When a palladium substitutional on silicon (Pd_{Si}) in 4H-silicon carbide (#186) (4H polytype, charge 0, spin 1, on the hexagonal site of Si, about Cs symmetry, nucleus: Pd with 4 C at 2.03 to 2.10 Å, part of the defect and with the most spin) is calculated with DD-PBE0 on HSE06 geometries (remark: transition-metal guests' couplings missed their lab check; the ground state is unsure; the orbital term is left out, and may be large), the ¹⁰⁵Pd axial hyperfine constant b (with A∥ = a + 2b) is 13.2 MHz.

When a palladium substitutional on gallium (Pd_{Ga}) in hexagonal gallium nitride (charge 0, spin 3/2, about C3v symmetry, nucleus: Pd with 4 N at 2.09 Å, part of the defect and with the most spin) is calculated with DD-PBE0 on HSE06 geometries (remark: transition-metal guests' couplings missed their lab check; the orbital term is left out, and may be large), the ¹⁰⁵Pd axial hyperfine constant b (with A∥ = a + 2b) is 0.18 MHz.